DFT results

When F on O's site next to Sn on Si's site in α-quartz SiO2 (P3221) (charge +1, atom: F with 1 Si at 1.61 Å, part of the defect) is calculated with PBEsol ΔSCF on r2SCAN geometries (remark: such values missed their lab check, which had only other elements), the F 1s binding energy minus that of fluorine substituting for oxygen in charge state +1 is -2.63 eV.